1. V-Fe-Ru compound V₂Fe₃Ru₃ (space group No. 160): DFT-r2SCAN log moment slope with log volume 1.41, hydrostatic bulk modulus 228 GPa
2. Bi7Ir3O18 (space group Cm): DFT-r2SCAN log moment slope with log volume 1.00, hydrostatic bulk modulus 83.9 GPa